Formula, Symmetry, Functional, Result, expt.
CuAl, #221, r2SCAN, mass density 5.824 g/cm3; average nearest-neighbor distance 2.559 Å; cell parameter a 2.955 Å; mean nearest-neighbour (NN) distance of copper for a coordination number of 8 2.559 Å, CuAl (body-centered orthorhombic): density 5.13 g/cm³
Na2SrS2, P-3m1, HSE06, mass density 2.663 g/cm3; average nearest-neighbor distance 2.814 Å; cell parameter a 4.433 Å; c-axis length 7.245 Å; mean nearest-neighbour (NN) distance of sulfur for a coordination number of 7 2.902 Å, -